First-principles data

compound, space group, case, functional, margin for making hydrogen at pH 7 by HSE06 [eV], margin for making oxygen at pH 7 by HSE06 [eV], limiting margin for splitting neutral water by HSE06 [eV]
chalcopyrite CuGaTe2, I-42d, "(110) surface, against: water", "band alignment (HSE06, as a correction to r2SCAN+rVV10)", 0.28, -0.11, -0.11
CdGeO₃ ilmenite (011̄2), R3̄, against: water, "band alignment (HSE06, as a correction to r2SCAN+rVV10)", -0.25, 2.45, -0.25